{"formula": "Nb3V3Ge2Si", "sg": "P-62m", "xc": "LDA", "magnetization M [μB per atom]": 0.07}